Calculated properties

At the HSE06-D3(BJ)//r2SCAN+rVV10 level, the etch step (*N)3Si(NH2) + H2O(g) → (*N)3Si(OH) + NH3(g) (H2O replacing NH2) on amorphous Si3N4 slab bearing 4.3 NH2 and 4.3 NH per square nanometer of surface (at the Si that starts bonded to N at 1.72, N at 1.75, N at 1.77 and N at 1.77 Å, whose 1.72 Å bond breaks, 1.16 nm² cell) (remark: its edge-sharing tetrahedra may be unusually reactive; one patch of a glass that a learned potential made; one site of one small amorphous model; the surface is metastable, as it has a lower form) shows a calculated HOMO–LUMO gap of the thin slab after the step (including surface states, any gaseous product removed) of 4.46 eV, a vacuum-aligned highest occupied level of the product slab, free of gaseous products of -5.34 eV and an E_LUMO of the reacted slab (E_vac = 0, any gas product removed) of -0.87 eV.

At the HSE06-D3(BJ)//r2SCAN+rVV10 level, the etch step (*O)3SiF + HCl(g) + H2O(g) → (*O)2SiClF + *OH + H2O(g) (HCl breaking the Si-O back bond, with H2O as the proton's relay) on OH-terminated SiO2(101) (α-cristobalite, single silanols, 4.9 OH nm⁻²) (1.63 nm² cell) shows a calculated initial thin-slab band gap including surface states of 7.75 eV, an energy of the highest occupied state of the initial slab, referenced to vacuum of -9.15 eV, a pre-reaction lowest unoccupied energy level of the slab with respect to vacuum of -1.40 eV, a calculated HOMO–LUMO gap of the thin slab after the step (including surface states, any gaseous product removed) of 7.43 eV, a vacuum-aligned highest occupied level of the product slab, free of gaseous products of -8.80 eV and an E_LUMO of the reacted slab (E_vac = 0, any gas product removed) of -1.38 eV.

At the HSE06-D3(BJ)//r2SCAN+rVV10 level, the etch step (*Si)3Si(OH) + HBr(g) → (*Si)3SiBr + H2O(g) (HBr replacing OH) on Si(111), with one OH on each top Si atom (1.15 nm² cell) (remark: its k-points omit Γ, so the gap may be too wide; the saddle covers only a later part of the step) shows a calculated thin-slab band gap including surface states at the transition state of 1.73 eV.

According to r2SCAN+rVV10, the etch step (*Ge)3GeCl + NH3(g) → (*Ge)3Ge(NH2) + HCl(g) (NH3 replacing Cl) on Ge(111) with a single chlorine atom chemisorbed on each first-layer germanium atom (1.25 nm² cell) (remark: its k-points omit Γ, so the gap may be too wide) has a calculated initial thin-slab band gap including surface states of 1.37 eV.